Calculated properties

clean AlN(10-10) with adsorbed CHF3, molecular adsorption, coverage 1.08 nm⁻² by rev-vdW-DF2//r2SCAN+rVV10 (remark: not checked against measurements) → adsorption energy (negative if bound) -0.61 eV
HfZrO4 (HZO) (Pc, #7), N_O–N_O center, polar orthorhombic phase, Hf and Zr in alternate (001) planes, charge +1, spin 1/2, on the O site with 1 Hf and 2 Zr at a mean 2.11 Å and the O site with 1 Hf and 2 Zr at a mean 2.11 Å, about C1 symmetry, nucleus: Zr with 5 O at 2.05 to 2.22 Å and 2 N at 2.06 to 2.20 Å, 2.06 Å from the atom with the most spin by DD-PBE0 on HSE06 geometries → quadrupole coupling eQVzz/h of ⁹¹Zr 53.2 MHz, net spin on the atom (in its Voronoi cell) -0.001 electrons